Calculated properties

- amorphous indium-gallium oxide (3:1 In:Ga), In atom (bonded to 6 O; 3.91 Å from the defect) at an O vacancy holding two H (charge 0; as two H on metals; the missing O was bonded to 3 In and 1 Ga; nearest metals In at 2.1 Å, Ga at 2.2 Å, In at 2.3 Å, In at 2.4 Å and In at 3.3 Å): DFT (r2SCAN) (remark: not checked against measurements; a learned potential made the glass; with the core hole its sign may differ) initial-state contribution to the In 1s binding energy shift from the average over In atoms in the defect-free film -0.09 eV, change in the atom's initial-state In 1s binding energy on introducing the defect 0.08 eV